Relaxed structures from a DFT study of a P vacancy near the interface of Al2O3 on In-terminated InP(001)

They can include metastable forms and reference structures, such as a clean host or a free molecule. Learned potentials proposed many of the starting structures, and made any amorphous part.

A periodic cell (Al58H2In56O98P47, charge +1), relaxed in HSE06:
261
Lattice="11.8136 0 0 0 11.8136 0 0.3338 0.4991 31.6408" pbc="T T T"
In 6.435 5.707 0.006
In 0.524 0.148 0.052
In 8.967 3.035 0.123
O 7.855 10.82 0.103
In 2.735 3.302 0.22
In 11.509 6.307 0.159
In 6.059 0.028 0.429
In 8.907 9.219 0.87
In 2.938 9.098 0.982
P 4.516 4.736 1.566
P 7.415 1.762 1.716
P 10.281 4.642 1.668
P 1.537 1.708 1.836
P 7.317 7.476 1.781
P 1.364 7.424 1.859
P 10.626 10.771 1.855
P 4.549 10.635 2.056
In 5.876 3.246 3.142
In 11.806 3.219 3.146
In 8.955 0.283 3.211
In 3.099 6.095 3.207
In 8.861 6.071 3.222
In 0.049 9.134 3.309
In 2.971 0.324 3.395
In 5.983 8.989 3.371
P 1.564 4.599 4.666
P 7.363 4.669 4.731
P 10.334 7.585 4.714
P 7.501 10.556 4.715
P 4.522 1.776 4.77
P 10.401 1.779 4.753
P 4.439 7.587 4.806
P 1.541 10.573 4.818
In 0.322 6.362 5.955
In 8.66 2.99 6.062
In 5.963 0.192 6.184
In 11.857 0.265 6.25
In 2.991 3.178 6.262
In 5.955 6.144 6.279
In 3.032 9.129 6.277
In 8.909 9.073 6.254
P 1.403 1.835 7.734
P 4.468 4.658 7.71
P 7.555 7.496 7.734
P 1.541 7.631 7.734
P 4.508 10.585 7.734
P 10.384 10.571 7.688
P 7.395 1.663 7.75
In 11.59 3.446 9.083
In 9.183 5.86 9.063
In 8.94 0.217 9.207
In 2.945 0.291 9.16
In 5.942 3.207 9.207
In 3.004 6.109 9.202
In 6.019 9.034 9.17
In 11.819 9.092 9.192
P 4.457 1.717 10.636
P 10.396 1.747 10.62
P 1.454 4.683 10.614
P 7.483 4.674 10.602
P 10.386 7.548 10.614
P 4.498 7.593 10.631
P 1.5 10.582 10.618
P 7.442 10.551 10.64
In 11.855 0.246 12.134
In 5.972 0.252 12.099
In 2.951 3.204 12.075
In 8.91 3.193 12.112
In 6.006 6.14 12.121
In 8.906 9.038 12.095
In 2.971 9.067 12.059
In 11.871 6.157 12.169
P 4.475 4.649 13.541
P 4.459 10.542 13.469
P 7.44 1.748 13.567
P 1.49 1.776 13.583
P 10.392 4.645 13.619
P 1.526 7.649 13.624
P 7.491 7.576 13.632
P 10.346 10.543 13.569
In 3.027 0.245 14.91
In 8.907 0.269 15.046
In 3.012 6.112 15.034
In 5.985 9.164 14.96
In 5.922 3.175 15.061
In 11.763 9.047 15.106
In 11.829 3.198 15.168
In 8.955 6.071 15.169
P 4.628 1.471 16.446
P 4.604 7.582 16.427
P 1.407 10.743 16.368
P 7.277 10.753 16.456
P 10.387 1.64 16.625
P 7.414 4.575 16.618
P 1.568 4.693 16.576
P 10.494 7.456 16.716
In 2.954 9.105 17.44
In 8.806 9.102 17.536
In 3.032 2.924 17.659
In 6.31 6.426 17.961
In 8.808 2.961 18.145
In 0.3 0.443 18.165
O 1.476 7.947 18.354
In 6.031 0.332 18.461
In 0.492 6.151 18.46
O 7.28 8.1 18.589
O 1.48 2.031 18.771
O 7.747 1.389 19.142
O 4.406 3.305 19.157
H 9.581 4.027 19.26
O 2.679 10.12 19.297
O 8.612 10.215 19.346
O 3.327 5.969 19.675
Al 1.3 8.988 19.747
O 4.301 0.666 19.752
O 5.625 10.249 19.8
O 0.658 4.583 19.904
Al 7.123 9.281 19.914
Al 4.551 4.806 20.004
O 6.023 5.814 19.954
O 11.413 9.34 20.005
O 11.495 11.787 20.075
Al 1.086 2.907 20.239
Al 10.076 10.641 20.324
Al 3.959 10.83 20.319
O 11.696 6.932 20.617
Al 4.346 2.216 20.746
Al 7.926 1.408 20.958
O 11.376 2.454 21.01
O 6.215 2.167 21.124
O 2.236 8.311 21.098
O 2.558 2.916 21.227
Al 3.037 6.784 21.15
O 9.489 0.434 21.332
Al 0.393 5.482 21.392
O 7.118 8.216 21.377
Al 6.156 6.698 21.529
Al 10.936 8.324 21.497
O 4.711 3.998 21.588
O 9.532 9.524 21.597
O 8.496 3.046 21.692
Al 11.335 0.782 21.788
O 3.146 10.635 21.979
Al 10.219 3.241 22.135
Al 6.656 3.659 22.122
O 2.057 5.627 22.135
O 4.496 6.885 22.135
O 7.267 11.952 22.146
O 4.239 1.152 22.341
O 10.875 4.874 22.4
O 1.2 0.89 22.547
O 6.877 5.425 22.544
Al 3.018 4.059 22.591
O 9.825 7.373 22.631
Al 2.125 9.241 22.621
Al 8.432 8.553 22.675
O 0.307 9.036 22.68
Al 5.913 1.061 22.813
Al 8.913 11.51 23.009
Al 2.815 12.119 22.992
O 10.809 11.449 23.198
O 10.926 2.292 23.456
O 6.458 2.663 23.57
Al 10.197 6.009 23.648
O 1.567 3.707 23.768
O 2.85 8.086 23.781
O 4.099 4.735 23.87
O 8.503 9.969 23.852
Al 0.979 2.024 23.951
Al 3.778 6.547 23.968
O 7.563 7.697 24.025
Al 11.734 10.208 23.97
O 8.776 1.097 24.167
Al 7.18 6.005 24.241
O 1.75 10.314 24.227
O 2.743 1.208 24.543
O 8.878 5.188 24.452
O 6.097 0.43 24.593
O 11.667 6.345 24.599
Al 7.275 1.731 24.799
Al 1.134 5.09 24.865
O 5.267 6.829 24.868
Al 10.231 1.643 25.11
Al 2.363 8.956 25.242
Al 8.137 8.954 25.288
O 12.016 1.43 25.418
Al 4.982 4.562 25.389
O 6.725 4.757 25.417
O 2.569 5.937 25.387
O 10.961 9.563 25.414
O 6.326 9.57 25.6
O 9.405 7.591 25.758
Al 8.454 4.131 25.905
Al 11.323 7.76 25.87
O 10.152 3.321 25.993
Al 5.375 8.161 26.049
Al 3.649 1.396 26.056
O 4.554 2.972 26.136
Al 6.045 11.249 26.066
O 7.77 2.496 26.247
O 1.209 8.309 26.38
O 3.695 8.745 26.357
O 9.693 0.474 26.511
O 0.994 4.285 26.457
O 4.538 11.829 26.756
O 8.562 9.724 26.897
Al 10.237 10.521 26.88
Al 0.716 0.979 26.997
O 4.46 5.328 27.019
Al 2.58 5.087 27.137
Al 11.373 3.594 27.244
O 11.059 6.541 27.203
Al 9.296 6.647 27.238
O 12.028 11.181 27.244
O 2.356 1.438 27.308
O 6.526 7.464 27.26
O 8.605 5.055 27.445
O 6.901 12.088 27.425
Al 8.387 1.298 27.598
Al 2.57 8.087 27.74
Al 4.772 3.652 27.891
O 11.519 2.003 28.06
O 1.904 6.427 28.11
Al 5.517 6.331 28.267
Al 7.65 8.861 28.256
O 3.031 3.795 28.373
O 10.796 9.43 28.423
O 4.129 7.558 28.543
Al 5.355 12.189 28.533
O 4.852 2.089 28.637
O 6.121 4.633 28.648
Al 12.064 6.138 28.551
O 8.825 7.475 28.667
O 6.102 9.689 28.672
O 8.533 2.689 28.768
O 11.647 4.437 28.826
Al 0.39 10.371 28.768
Al 3.036 1.928 28.929
Al 7.846 4.263 28.906
O 1.98 9.533 28.852
O 9.18 12.141 29.058
O 3.662 11.956 29.339
Al 10.639 1.221 29.416
Al 5.156 8.555 29.573
Al 10.005 8.402 29.672
O 11.473 7.114 29.813
O 8.482 9.546 29.771
O 11.778 11.715 29.906
O 6.074 7.081 29.953
Al 3.006 10.508 29.96
Al 8 11.204 29.977
O 6.414 12.05 30.029
O 1.728 2.161 30.162
Al 0.548 3.496 30.169
O 8.084 4.824 30.631
O 10.891 2.487 30.729
O 4.149 9.377 30.714
H 4.29 3.034 30.89
O 1.26 4.727 31.218
O 10.367 8.431 31.434
O 2.11 10.848 31.432

A periodic cell (Al58H2In56O98P47, charge -1), relaxed in HSE06:
261
Lattice="11.8136 0 0 0 11.8136 0 0.3338 0.4991 31.6408" pbc="T T T"
In 6.448 5.738 0.033
In 0.489 0.114 0.135
O 7.912 10.835 0.119
In 8.995 3.094 0.191
In 11.451 6.363 0.212
In 2.735 3.318 0.276
In 6.107 0.039 0.466
In 2.925 9.101 1.014
In 8.959 9.275 0.993
P 4.525 4.757 1.56
P 7.456 1.777 1.739
P 10.294 4.675 1.74
P 7.372 7.487 1.815
P 1.496 1.723 1.863
P 1.341 7.433 1.872
P 4.557 10.64 2.045
P 10.66 10.775 2.042
In 5.915 3.276 3.148
In 3.056 6.077 3.22
In 11.797 3.21 3.28
In 2.959 0.323 3.394
In 9.002 0.402 3.365
In 8.877 6.097 3.357
In 5.998 9.002 3.376
In 11.843 9.01 3.482
P 4.582 1.739 4.714
P 1.598 4.606 4.697
P 7.545 10.546 4.713
P 7.342 4.655 4.76
P 4.385 7.631 4.753
P 1.522 10.593 4.827
P 10.457 7.38 4.949
P 10.285 1.985 4.966
In 6.028 0.205 6.176
In 11.808 0.318 6.214
In 3.07 3.153 6.181
In 5.888 6.166 6.192
In 8.966 9.033 6.225
In 2.995 9.133 6.28
In 0.189 5.782 6.54
In 8.786 3.546 6.598
P 1.56 1.727 7.654
P 7.397 1.694 7.715
P 4.471 4.663 7.701
P 1.568 7.619 7.715
P 7.401 7.612 7.653
P 4.521 10.595 7.686
P 10.391 10.577 7.681
In 0.157 3.598 8.75
In 8.805 5.747 8.758
In 2.976 0.216 9.143
In 11.808 9.024 9.141
In 8.965 0.297 9.153
In 5.901 3.142 9.183
In 3.06 6.185 9.19
In 5.999 9.119 9.158
P 10.511 1.919 10.41
P 10.282 7.395 10.416
P 7.393 4.648 10.611
P 1.549 4.715 10.617
P 1.462 10.556 10.592
P 7.494 10.587 10.615
P 4.433 1.674 10.651
P 4.536 7.646 10.655
In 11.831 0.328 11.995
In 8.965 3.203 11.99
In 11.821 6.149 12.047
In 8.936 8.97 11.97
In 2.948 9.079 12.038
In 6 0.245 12.075
In 2.97 3.201 12.069
In 5.995 6.147 12.122
P 7.486 1.769 13.51
P 4.46 10.545 13.454
P 10.352 10.547 13.455
P 1.479 1.77 13.556
P 4.477 4.648 13.556
P 10.392 4.647 13.577
P 1.486 7.63 13.567
P 7.513 7.587 13.608
In 3.021 0.246 14.877
In 5.988 9.159 14.925
In 8.915 0.242 14.965
In 5.958 3.171 15.022
In 2.978 6.112 14.995
In 11.758 9.073 15.026
In 11.822 3.197 15.119
In 8.965 6.073 15.127
P 1.403 10.739 16.35
P 4.633 1.479 16.421
P 4.594 7.576 16.399
P 7.282 10.758 16.425
P 10.381 1.623 16.579
P 7.43 4.577 16.605
P 1.552 4.688 16.561
P 10.501 7.474 16.678
In 2.946 9.1 17.416
In 8.798 9.1 17.502
In 3.032 2.929 17.637
In 6.301 6.421 17.937
In 0.291 0.454 18.131
In 8.814 2.943 18.106
In 6.029 0.334 18.424
In 0.472 6.152 18.43
O 1.486 7.934 18.36
O 7.28 8.092 18.572
O 1.484 2.028 18.764
O 7.743 1.383 19.131
O 4.398 3.3 19.154
H 9.599 3.972 19.251
O 2.693 10.108 19.291
O 8.621 10.2 19.332
O 3.333 5.965 19.678
Al 1.315 8.983 19.743
O 4.311 0.659 19.75
O 5.632 10.236 19.798
O 0.655 4.582 19.895
O 6.026 5.809 19.946
Al 7.129 9.27 19.897
Al 4.554 4.801 20
O 11.434 9.342 20.017
O 11.492 11.789 20.051
Al 1.089 2.907 20.229
Al 10.082 10.63 20.309
Al 3.97 10.822 20.312
O 11.687 6.927 20.615
Al 4.348 2.211 20.738
Al 7.927 1.405 20.944
O 11.386 2.449 21.016
O 6.218 2.168 21.119
O 2.237 8.306 21.104
O 2.557 2.912 21.226
Al 3.038 6.778 21.151
O 9.492 0.427 21.321
Al 0.389 5.477 21.382
O 7.124 8.206 21.366
Al 6.156 6.69 21.521
Al 10.944 8.32 21.498
O 4.71 3.995 21.587
O 9.535 9.512 21.585
O 8.502 3.039 21.692
Al 11.344 0.768 21.768
O 3.148 10.632 21.978
Al 10.225 3.233 22.141
Al 6.66 3.653 22.121
O 2.053 5.62 22.13
O 4.498 6.881 22.135
O 7.271 11.951 22.138
O 4.243 1.15 22.339
O 10.875 4.87 22.399
O 1.202 0.884 22.547
O 6.877 5.42 22.542
Al 3.017 4.055 22.592
O 9.831 7.369 22.636
Al 2.126 9.238 22.625
Al 8.436 8.545 22.668
O 0.309 9.026 22.69
Al 5.918 1.055 22.811
Al 8.919 11.506 23
Al 2.819 12.119 22.992
O 10.816 11.437 23.178
O 10.93 2.298 23.47
O 6.462 2.654 23.566
Al 10.197 6.003 23.654
O 1.568 3.7 23.773
O 2.851 8.083 23.785
O 8.506 9.963 23.84
O 4.099 4.732 23.875
Al 0.976 2.016 23.957
Al 3.776 6.543 23.979
O 7.566 7.692 24.017
Al 11.732 10.203 23.976
O 8.787 1.09 24.157
Al 7.173 6.002 24.244
O 1.75 10.308 24.231
O 2.745 1.205 24.544
O 8.873 5.183 24.452
O 6.109 0.418 24.586
O 11.663 6.333 24.612
Al 7.284 1.72 24.792
Al 1.134 5.081 24.878
O 5.267 6.835 24.868
Al 10.23 1.645 25.124
Al 2.358 8.949 25.249
Al 8.134 8.952 25.283
O 12.015 1.409 25.422
Al 4.975 4.553 25.402
O 6.718 4.754 25.417
O 2.566 5.937 25.392
O 10.959 9.564 25.42
O 6.32 9.565 25.588
O 9.403 7.585 25.764
Al 8.453 4.132 25.917
Al 11.317 7.755 25.886
O 10.158 3.326 26.002
Al 3.644 1.39 26.07
O 4.554 2.963 26.141
Al 5.367 8.162 26.06
Al 6.043 11.243 26.07
O 7.78 2.491 26.231
O 1.202 8.305 26.383
O 3.686 8.739 26.366
O 9.685 0.469 26.506
O 0.997 4.274 26.464
O 4.533 11.818 26.745
O 8.55 9.727 26.885
Al 10.23 10.522 26.895
Al 0.711 0.976 27.012
O 4.454 5.322 27.023
Al 2.572 5.084 27.163
O 11.053 6.545 27.227
O 2.352 1.433 27.317
Al 11.373 3.593 27.265
Al 9.289 6.655 27.256
O 6.517 7.458 27.258
O 12.021 11.18 27.271
O 6.899 12.088 27.421
O 8.597 5.062 27.451
Al 8.385 1.298 27.605
Al 2.556 8.085 27.758
Al 4.769 3.64 27.906
O 11.502 1.994 28.06
O 1.879 6.428 28.125
Al 7.616 8.878 28.248
Al 5.515 6.33 28.283
O 3.034 3.79 28.38
O 10.777 9.435 28.431
O 4.114 7.543 28.549
O 4.85 2.07 28.637
Al 12.041 6.139 28.597
O 6.04 9.689 28.62
Al 5.362 12.164 28.556
O 8.502 2.693 28.748
O 6.115 4.632 28.655
O 8.802 7.493 28.669
O 11.652 4.43 28.839
Al 0.37 10.374 28.804
Al 7.843 4.268 28.93
O 1.962 9.528 28.866
Al 3.032 1.916 28.957
O 9.194 12.155 29.058
O 3.666 11.936 29.34
Al 10.651 1.231 29.449
Al 5.137 8.557 29.575
Al 9.963 8.432 29.691
O 8.434 9.566 29.738
O 11.407 7.103 29.848
O 11.758 11.706 29.948
O 6.08 7.097 29.95
Al 2.996 10.503 29.981
Al 8.034 11.227 30.01
O 6.433 12.035 30.047
O 1.7 2.131 30.146
Al 0.556 3.489 30.2
O 8.097 4.839 30.638
O 10.878 2.506 30.74
O 4.133 9.364 30.722
H 4.221 2.982 30.903
O 1.275 4.727 31.214
O 10.37 8.537 31.432
O 2.098 10.844 31.443

A periodic cell (Al58H2In56O98P47, charge -2, net moment 1 μB), relaxed in HSE06:
261
Lattice="11.8136 0 0 0 11.8136 0 0.3338 0.4991 31.6408" pbc="T T T"
In 6.447 5.745 0.028
In 0.484 0.118 0.141
O 7.912 10.847 0.113
In 8.994 3.111 0.204
In 11.448 6.388 0.222
In 2.741 3.337 0.279
In 6.108 0.048 0.469
In 2.928 9.112 1.016
In 8.957 9.289 1.001
P 4.52 4.78 1.541
P 7.442 1.796 1.738
P 10.296 4.692 1.739
P 7.349 7.515 1.792
P 1.508 1.73 1.851
P 1.341 7.454 1.876
P 4.552 10.657 2.046
P 10.652 10.821 2.008
In 5.889 3.294 3.147
In 3.057 6.086 3.229
In 11.814 3.221 3.276
In 8.858 6.132 3.337
In 2.961 0.342 3.409
In 8.997 0.422 3.366
In 5.991 9.018 3.386
In 11.835 9.07 3.457
P 4.567 1.765 4.735
P 1.596 4.625 4.688
P 7.329 4.674 4.724
P 7.532 10.571 4.715
P 4.392 7.637 4.765
P 1.525 10.611 4.837
P 10.303 1.984 4.946
P 10.434 7.457 4.873
In 6.029 0.233 6.195
In 11.821 0.34 6.239
In 3.032 3.172 6.206
In 5.911 6.172 6.205
In 8.956 9.047 6.22
In 2.978 9.123 6.298
In 8.849 3.61 6.54
In 11.851 5.751 6.481
P 7.445 1.729 7.689
P 1.508 1.787 7.711
P 4.479 4.665 7.702
P 1.524 7.576 7.673
P 7.458 7.575 7.678
P 4.521 10.596 7.69
P 10.395 10.577 7.683
In 8.91 5.664 8.778
In 11.814 3.639 8.862
In 2.96 0.234 9.132
In 11.824 9.011 9.129
In 6.011 9.094 9.141
In 8.959 0.292 9.155
In 5.926 3.14 9.168
In 3.031 6.175 9.167
P 10.304 7.397 10.437
P 10.499 1.849 10.488
P 4.45 1.67 10.64
P 7.41 4.633 10.621
P 1.57 4.704 10.644
P 4.532 7.626 10.637
P 1.472 10.545 10.593
P 7.491 10.568 10.613
In 11.824 0.271 12.031
In 8.957 3.176 12.01
In 8.944 8.962 11.97
In 2.958 9.063 12.025
In 6.001 0.231 12.065
In 2.992 3.188 12.071
In 5.994 6.13 12.107
In 11.843 6.142 12.054
P 7.479 1.745 13.529
P 4.464 10.53 13.455
P 10.348 10.509 13.498
P 1.492 1.749 13.556
P 4.493 4.634 13.57
P 10.398 4.634 13.581
P 1.501 7.624 13.583
P 7.511 7.573 13.605
In 5.991 9.144 14.921
In 3.025 12.043 14.878
In 5.963 3.155 15.031
In 2.986 6.095 14.994
In 11.761 9.041 15.046
In 8.917 12.04 14.976
In 11.833 3.179 15.108
In 8.963 6.056 15.118
P 4.633 1.465 16.431
P 4.599 7.563 16.405
P 1.405 10.723 16.358
P 7.279 10.742 16.435
P 10.388 1.614 16.585
P 7.435 4.563 16.614
P 1.554 4.676 16.561
P 10.495 7.446 16.695
In 2.946 9.081 17.417
In 8.799 9.087 17.503
In 3.032 2.921 17.633
In 6.306 6.411 17.935
In 0.297 0.445 18.129
In 8.825 2.938 18.106
In 6.03 0.329 18.417
In 0.446 6.139 18.41
O 1.488 7.912 18.367
O 7.285 8.078 18.582
O 1.488 2.019 18.771
O 7.745 1.38 19.134
O 4.398 3.291 19.159
H 9.61 3.961 19.26
O 2.691 10.095 19.296
O 8.622 10.191 19.337
O 3.344 5.959 19.681
Al 1.313 8.967 19.742
O 4.313 0.649 19.758
O 5.628 10.22 19.808
O 0.657 4.58 19.897
Al 7.128 9.263 19.897
Al 4.561 4.793 20
O 6.034 5.799 19.951
O 11.433 9.336 20.018
O 11.495 11.782 20.055
Al 1.091 2.906 20.229
Al 10.083 10.625 20.308
Al 3.969 10.811 20.31
O 11.689 6.929 20.629
Al 4.348 2.205 20.738
Al 7.928 1.402 20.942
O 11.388 2.446 21.019
O 6.219 2.165 21.121
Al 3.042 6.774 21.149
O 2.239 8.3 21.108
O 2.558 2.909 21.23
O 9.494 0.426 21.321
Al 0.393 5.476 21.382
O 7.128 8.201 21.37
Al 6.159 6.686 21.521
Al 10.945 8.319 21.503
O 4.713 3.991 21.59
O 9.539 9.514 21.592
O 8.502 3.037 21.693
Al 11.347 0.762 21.762
O 3.149 10.63 21.981
Al 10.226 3.23 22.14
Al 6.66 3.651 22.12
O 2.058 5.618 22.132
O 4.5 6.881 22.136
O 7.273 11.948 22.137
O 4.244 1.15 22.344
O 10.877 4.868 22.398
O 1.202 0.882 22.548
O 6.878 5.418 22.545
Al 3.02 4.053 22.592
O 9.831 7.369 22.64
Al 2.127 9.237 22.625
Al 8.437 8.545 22.669
O 0.311 9.028 22.693
Al 5.919 1.054 22.808
Al 8.921 11.505 22.998
Al 2.819 12.118 22.993
O 10.818 11.439 23.18
O 10.93 2.303 23.474
O 6.464 2.653 23.566
Al 10.199 6 23.653
O 1.57 3.7 23.774
O 2.852 8.085 23.785
O 8.505 9.963 23.841
O 4.1 4.733 23.875
Al 0.976 2.016 23.956
Al 3.775 6.544 23.976
O 7.566 7.692 24.019
Al 11.735 10.206 23.977
O 8.79 1.089 24.154
Al 7.176 6.002 24.244
O 1.751 10.311 24.232
O 2.744 1.207 24.544
O 8.874 5.183 24.451
O 6.111 0.416 24.583
O 11.664 6.333 24.612
Al 7.287 1.717 24.788
Al 1.135 5.08 24.878
O 5.265 6.837 24.867
Al 10.23 1.648 25.124
Al 2.359 8.951 25.249
Al 8.133 8.952 25.283
O 12.016 1.408 25.421
Al 4.976 4.559 25.402
O 6.719 4.757 25.418
O 2.565 5.939 25.389
O 10.959 9.565 25.419
O 6.318 9.566 25.582
O 9.405 7.586 25.763
Al 8.455 4.133 25.918
Al 11.317 7.756 25.887
O 10.16 3.33 26
Al 3.644 1.395 26.071
O 4.555 2.968 26.137
Al 5.366 8.164 26.06
Al 6.041 11.244 26.068
O 7.784 2.492 26.224
O 1.202 8.306 26.379
O 3.685 8.743 26.364
O 9.684 0.469 26.501
O 0.997 4.275 26.462
O 4.531 11.82 26.739
O 8.549 9.73 26.88
Al 10.23 10.524 26.893
Al 0.711 0.979 27.013
O 4.454 5.328 27.02
Al 2.571 5.088 27.163
O 11.056 6.548 27.229
O 6.52 7.459 27.249
O 2.351 1.439 27.315
Al 11.373 3.597 27.266
Al 9.291 6.658 27.258
O 12.024 11.18 27.264
O 8.599 5.066 27.449
O 6.898 12.092 27.415
Al 8.385 1.3 27.603
Al 2.555 8.089 27.758
Al 4.77 3.644 27.903
O 11.495 1.996 28.053
O 1.877 6.432 28.123
Al 7.614 8.883 28.245
Al 5.518 6.335 28.281
O 3.036 3.795 28.374
O 10.775 9.441 28.425
O 4.114 7.546 28.543
O 4.849 2.071 28.627
O 6.116 4.636 28.649
Al 12.04 6.144 28.605
O 6.032 9.692 28.602
Al 5.361 12.165 28.555
O 8.494 2.697 28.736
O 8.802 7.501 28.666
O 11.651 4.434 28.837
Al 0.37 10.379 28.801
Al 7.844 4.272 28.931
O 1.962 9.531 28.861
Al 3.03 1.923 28.959
O 9.195 12.163 29.054
O 3.664 11.94 29.334
Al 10.653 1.237 29.451
Al 5.136 8.563 29.569
Al 9.96 8.442 29.691
O 8.429 9.576 29.728
O 11.406 7.115 29.849
O 6.086 7.106 29.935
O 11.759 11.711 29.939
Al 2.994 10.508 29.98
Al 8.034 11.237 30.011
O 6.431 12.037 30.042
O 1.688 2.133 30.13
Al 0.553 3.494 30.205
O 8.104 4.848 30.628
O 10.872 2.515 30.735
O 4.135 9.371 30.715
H 4.197 2.989 30.878
O 1.28 4.735 31.202
O 10.368 8.557 31.427
O 2.095 10.847 31.437
